First-principles data

Crystal & Space group & System & Theory & Remark & Result \\
\hline
In-Ga-Zn oxide (amorphous, 1:3:6 metal atomic ratio) & - & O atom (bonded to 2 Ga and 1 Zn; 2.97 Å from the defect) at an O vacancy with one H 3.7 Å away (charge -1; as H on metal; the missing O was bonded to 1 Ga and 3 Zn; the metals nearest to the vacant site are Ga at 1.3 Å, Ga at 1.7 Å, Zn at 2.3 Å, Zn at 3.3 Å and Zn at 3.4 Å) & HSE06 on r2SCAN geometries & such values missed their lab check; a learned potential made the glass; metals trap two of the electrons, and in HSE06 such forms are almost never as stable as charge +1 & ¹⁷O C_Q 4.64 MHz \\
amorphous In-Ga mixed oxide with a molar In-to-Ga ratio of 2:1 & - & O atom (neighbours In at 2.15 Å (which has 5 O), In at 2.21 Å (5 O), In at 2.22 Å (5 O), In at 2.38 Å (6 O); 2.33 Å from the defect) at an O vacancy (charge 0; the missing O was bonded to 2 In and 1 Ga; nearest metals Ga at 1.6 Å, In at 2.0 Å, In at 2.6 Å, In at 3.1 Å and In at 3.4 Å) & r2SCAN meta-GGA & not checked against measurements; a learned potential made the glass; with the core hole its sign may differ & initial-state chemical shift of the O 1s binding energy from its mean in the defect-free film 0.73 eV; initial-state contribution to the O 1s binding energy shift, referenced to the same atom with no defect present 0.52 eV \\
(101)-oriented alpha-cristobalite SiO$_2$ with a silanol number of 4.9 OH/nm2 (all single silanols) & - & reaction O-H* + AsCl3 → O-AsCl2* + HCl (first ligand exchange), periodic cell with a 1.63 nm² cross section & rev-vdW-DF2//r2SCAN+rVV10 & not checked against measurements & energy of adsorption of the unreacted species (exothermic taken as negative) -0.52 eV; ΔE$_{rxn}$ (separated reactants → separated products) 0.20 eV; reaction energy from separated reactants to separated products at the most favorable site found 0.04 eV; E(adsorbed products before desorption) − E(separated reactants) -0.10 eV; energy required to desorb the gaseous product 0.30 eV \\
wurtzite GaN & #186 & boron–beryllium defect pair ($\mathrm{B_{Ga}}$–$\mathrm{Be_{i}}$), charge 0, C1 but nearly Cs symmetry, atom: the defect's B, with 3 N and 1 Be as neighbours & r2SCAN meta-GGA & - & Einstein frequency along the stiffest axis (all other atoms fixed) 974 cm⁻¹; ν̃_E (intermediate-stiffness axis, all other atoms fixed) 830 cm⁻¹; Einstein wavenumber along the softest principal axis (all other atoms fixed) 628 cm⁻¹ \\
amorphous In-Ga-Zn oxide (In:Ga:Zn = 5:1:3) & - & O atom (bonded to 2 In and 2 Zn; 3.36 Å from the defect) at an O vacancy with one H 3.7 Å away (charge +1; as H on metal; the missing O was bonded to 3 In and 1 Zn; the metals nearest to the vacant site are Zn at 1.6 Å, In at 2.1 Å, In at 2.6 Å, Zn at 3.0 Å and In at 3.0 Å) & r2SCAN meta-GGA & not checked against measurements; a learned potential made the glass; without the cell's charged background, about 0.2 eV higher per unit of positive charge; with the core hole its sign may differ & initial-state chemical shift of the O 1s binding energy from its mean in the defect-free film 0.05 eV; initial-state contribution to the O 1s binding energy shift, referenced to the same atom with no defect present -0.02 eV \\
cubic CoAl & #221 & under uniaxial compression along [111], all other stress components relaxed & RPBE & - & compressive true stress σ$_{true}$ at 12% compressive strain 67.8 GPa; compressive true stress σ$_{true}$ at 14% compressive strain 86.7 GPa; compressive true stress σ$_{true}$ at 16% compressive strain 108.3 GPa \\
zinc-blende InP & #216 & carbon–tin defect pair ($\mathrm{C_{P}}$–$\mathrm{Sn_{In}}$), charge 0, atom: C with 1 Sn at 2.18 Å and 3 In at 2.27 Å, part of the defect & r2SCAN ΔSCF & such values missed their lab check; one k-point can split like atoms by about 0.3 eV & C 1s core-level binding energy shift relative to substitutional C on the P site in charge state -1 0.65 eV; C 1s BE shift due to initial-state effects, relative to the C-on-P defect at q = -1 0.64 eV; final-state component of the C 1s CLS (vs. C_P with q = -1) 0.01 eV \\
epitaxial Al$_{0.25}$Ga$_{0.75}$N on GaN(0001) with no misfit strain relaxation & - & N atom (bonded to 1 H at 1.01 Å, 1 Al at 1.91 Å and 2 Ga at 1.97 Å; bonded to the added H; 1.3 Å into the Al0.25Ga0.75N from the interface at the N face (000-1) of GaN) at interstitial H (charge +1; 2.3 Å into the Al0.25Ga0.75N from the interface at the N face (000-1) of GaN) in a stack & r2SCAN ΔSCF on HSE06 geometries & atoms' shifts narrowly missed their lab check; one small model of the interface; the alloy is an ordered stand-in & defect-induced shift in the N 1s binding energy of the same atom 1.30 eV \\
In-Ga-Zn oxide (amorphous, 2:1:3 metal atomic ratio) & - & O atom (bonded to 1 In and 3 Zn; 3.11 Å from the defect) at an O vacancy holding one H (charge +1; as H on metal; the missing O was bonded to 1 In, 1 Ga and 1 Zn; nearest metals Zn at 1.9 Å, In at 2.2 Å, In at 3.0 Å, Zn at 3.1 Å and Zn at 3.1 Å) & r2SCAN meta-GGA & not checked against measurements; a learned potential made the glass; includes a lasting rearrangement of the glass; without the cell's charged background, about 0.2 eV higher per unit of positive charge; with the core hole its sign may differ & initial-state chemical shift of the O 1s binding energy from its mean in the defect-free film 0.09 eV; initial-state contribution to the O 1s binding energy shift, referenced to the same atom with no defect present -0.08 eV \\
polar orthorhombic (Pca2_1) HfO$_2$, La on 6.25% of cation sites, compensating O vacancies on 1.56% of O sites, uncompensated O vacancies on 3.12% of O sites & - & stress-free cell, one SQS of composition Hf$_{30}$La$_2$O$_{61}$, uniform +P to -P reversal, polar ↔ spacer layers & r2SCAN meta-GGA & not checked against measurements; an electronic state is unsure & end-point energy difference of the switching path (final minus initial) at fixed dopant arrangement 29.0 meV per formula unit \\
trigonal Pd$_2$Al$_3$ & #164 & freestanding 0.52 nm (0001) film, 5 atomic planes, Al termination top and bottom, bulk-truncated d$_{12}$(Al–Pd) = 1.02 Å, 300 K, I ∥ [1$\bar{1}$00] & PBEsol on rescaled r2SCAN geometries & not checked against measurements & G$_{ball}$/W (ΔE$_F$ = -0.2 eV) 5.66 G₀/nm; G$_{ball}$/W (ΔE$_F$ = -0.1 eV) 5.31 G₀/nm; G$_{ball}$/W (ΔE$_F$ = +0.1 eV) 4.04 G₀/nm; G$_{ball}$/W (ΔE$_F$ = +0.2 eV) 3.61 G₀/nm \\
cubic C & #227 & O_C at the 60° perfect dislocation, Burgers vector 1/2⟨110⟩, line along ⟨110⟩, glide plane (111), core structure: glide set, with a 5/7 ring and its core atoms paired along the line, one defect per 10.1 Å of line & HSE06 on r2SCAN geometries & not checked against measurements & thermodynamically stable defect charge state at the core, midgap Fermi level 0.00 e; thermodynamically stable defect charge state in bulk, midgap Fermi level 0.00 e; Fermi level above the bulk VBM at which the defect at the core changes between charge states +1 and 0 1.39 eV; Fermi level above the bulk VBM at which the defect at the core changes between charge states 0 and -1 3.42 eV; charge transition level ε(+2/+1) in the bulk, relative to the VBM 0.30 eV; charge transition level ε(+1/0) in the bulk, relative to the VBM 2.06 eV \\